DFT results

* pristine W(110), reaction C7H5O* + H2O → benzaldehyde + OH* at a full inhibitor layer of benzaldehyde (bound by benzaldehyde → C7H5O* + ½ H2; 2.0 per nm²), 1.48 nm² surface unit cell, gas-phase pressure of 10 Pa: transition-state theory on optB88-vdW//r2SCAN+rVV10 (remark: r2SCAN+rVV10 missed its lab check on layers' densities and losses; includes a rearrangement of the surface; the loss may only thin the layer) log10 of the net rate per site in s⁻¹, ignoring competing reactions (150 °C) -27.8, log10 of the net rate per site in s⁻¹, ignoring competing reactions (250 °C) -19.3, log10 of the net rate per site in s⁻¹, ignoring competing reactions (350 °C) -14.7, log10 of the net rate per site in s⁻¹, ignoring competing reactions (450 °C) -11.5
* OH-terminated amorphous SiO₂ (4.1 OH nm⁻²), reaction O-H* + Hf(NMe2)4 → O-Hf(NMe2)3* + HNMe2 (Hf(NMe2)4 = tetrakis(dimethylamido)hafnium) at a full inhibitor layer of butylphosphonic acid (bound by BuPO3H2 + OH* → PC4H10O3* + H2O; 3.4 per nm²), less one molecule per cell,, 1.45 nm² surface unit cell, gas-phase pressure of 10 Pa: transition-state theory on optB88-vdW//r2SCAN+rVV10 (remark: not checked against measurements; a higher saddle may lie on the way; an unconfirmed saddle; one patch of a glass that a learned potential made; the separated products may be too high; the slab has a lower form; with estimated vibrations) log10 of the net rate per site in s⁻¹, ignoring competing reactions (150 °C) 4.1, log10 of the net rate per site in s⁻¹, ignoring competing reactions (250 °C) 4.1, log10 of the net rate per site in s⁻¹, ignoring competing reactions (350 °C) 4.0